Calculated properties

When C12H7ClFN3 (P-1) is calculated with r²SCAN+rVV10, the electron effective mass along a is 2.3 m0. We ran r²SCAN+rVV10 on F2OSb4Sr8 (I4/mmm) and found that its electron mass m* in the basal (ab) plane is 0.21 m0 and its electron effective mass me* along the c direction is 1.4 m0. When TlCuTc2O8 (C2/m) is calculated with DFT (r2SCAN), the electron effective mass at 2° from the a axis is 1.0 m0, the conduction-band effective mass at 2° from the normal to the (001) plane is 1.8 m0 and the electron m* (∥ b) is 2.6 m0. When BaCd2S3 (Cmc21) is calculated with r²SCAN+rVV10, the electron effective mass me* along the c direction is 0.28 m0, the electron m* (∥ b) is 0.28 m0 and the electron effective mass along a is 0.30 m0. When Ag4TiSe4 (I-42m) is calculated with r²SCAN+rVV10, the electron mass m* in the basal (ab) plane is 1.3 m0 and the electron effective mass me* along the c direction is 4.2 m0. We ran r²SCAN+rVV10 on Br5Cs2HfI (I4mm) and found that its electron mass m* in the basal (ab) plane is 2.1 m0 and its electron effective mass me* along the c direction is 1.0 m0. When MgNa2PuTe4 (P2/m) is calculated with r²SCAN+rVV10, the electron effective mass at 7° from the a axis is 3.6 m0, the electron m* (∥ b) is 7.6 m0 and the conduction-band effective mass at 7° from the normal to the (001) plane is 10 m0. When BBa2HN2 (Pnma) is calculated with DFT (r2SCAN), the electron m* (∥ b) is 0.64 m0, the electron effective mass along a is 1.2 m0 and the electron effective mass me* along the c direction is 1.6 m0. When Ba2DyNpO6 (C2/m) is calculated with DFT (r2SCAN), the electron effective mass at 15° from [10−1] is 12 m0, the electron effective mass at 20° from [101] is 14 m0 and the electron m* (∥ b) is 25 m0. When C16H15CdClN2O2S (P-1) is calculated with r²SCAN+rVV10, the electron effective mass along a is 3.2 m0 and the electron effective mass at 6° from the b axis is 26 m0. When CdCON2H4Cl2 (P-1) is calculated with r²SCAN+rVV10, the electron effective mass m* along a direction tilted 6° from the reciprocal axis a* is 0.47 m0, the electron m* at 10° relative to the c axis is 0.66 m0 and the conduction-band effective mass 9° off the ac-plane normal is 0.74 m0. When ordered Cd0.2Zn0.8O (I-4m2) is calculated with DFT (r2SCAN), the electron mass m* in the basal (ab) plane is 0.16 m0 and the electron effective mass me* along the c direction is 0.16 m0. We ran DFT (r2SCAN) on Al3NdO7Sr (Cmm2) and found that its electron m* (∥ b) is 0.48 m0, its electron effective mass along a is 0.49 m0 and its electron effective mass me* along the c direction is 0.53 m0. We ran r²SCAN+rVV10 on HSe2U (R3m) and found that its electron mass m* in the basal (ab) plane is 5.1 m0. When CuNSZr (R-3m) is calculated with DFT (r2SCAN), the electron mass m* in the basal (ab) plane is 0.56 m0 and the electron effective mass me* along the c direction is 9.2 m0. When BaGeS2 (Pmc21) is calculated with r²SCAN+rVV10, the electron m* (∥ b) is 0.43 m0, the electron effective mass along a is 0.52 m0 and the electron effective mass me* along the c direction is 0.59 m0.